Computed values

crystalline silicon (Fd-3m) with 9.2×10²⁰ cm⁻³ of nitrogen impurities occupying 1.85% of the lattice sites, non-SOC calculation, ordered array of charge-neutral dopants, undoped r2SCAN cell parameters, dopant point group 3m
functional: HSE06 on r2SCAN geometries
remark: not checked against measurements; another form is close in energy, and other methods may prefer it
shift of the valence band edge on doping (aligned at the host's cores): -0.026 eV
spectral weight kept by the valence band edge: 90 %
share of the valence band edge on N: 1.9 %
spin splitting of the valence band edge (minority minus majority): -0.005 eV
shift of the conduction band edge on doping (aligned at the host's cores): 0.009 eV
spectral weight kept by the conduction band edge: 75 %

SiGe (F-43m) with Bi on 6.25% of the Ge sites (1.5×10²¹ cm⁻³), ordered alloy, periodic array of neutral dopants, at the undoped r2SCAN lattice, no spin-orbit coupling
functional: HSE06 on r2SCAN geometries
remark: not checked against measurements
shift of the valence band edge on doping (aligned at the host's cores): -0.051 eV
spectral weight kept by the valence band edge: 98 %
share of the valence band edge on Bi: 5.1 %
shift of the conduction band edge on doping (aligned at the host's cores): -0.200 eV
spectral weight kept by the conduction band edge: 87 %
share of the conduction band edge on Bi: 9.6 %

ZnO (P63mc) at a doping level of 2.6×10²¹ cm⁻³ (6.25% substitution of Zn by Mg), neutral dopants in a periodic supercell, undoped r2SCAN lattice parameters, without SOC
functional: HSE06 on r2SCAN geometries
remark: not checked against measurements
shift of the valence band edge on doping (aligned at the host's cores): -0.051 eV
spectral weight kept by the valence band edge: 94 %
share of the valence band edge on Mg: 0.1 %
shift of the conduction band edge on doping (aligned at the host's cores): 0.080 eV
spectral weight kept by the conduction band edge: 99 %
share of the conduction band edge on Mg: 1.3 %

In-doped SiGe (F-43m, 6.25% of Si sites substituted, 1.5×10²¹ cm⁻³), ordered alloy, periodically repeated neutral dopants, lattice constants fixed at the undoped r2SCAN values, no SOC
functional: HSE06 on r2SCAN geometries
remark: not checked against measurements
shift of the valence band edge on doping (aligned at the host's cores): 0.275 eV
spectral weight kept by the valence band edge: 87 %
share of the valence band edge on In: 7.5 %
shift of the conduction band edge on doping (aligned at the host's cores): 0.082 eV
spectral weight kept by the conduction band edge: 97 %
share of the conduction band edge on In: 2.9 %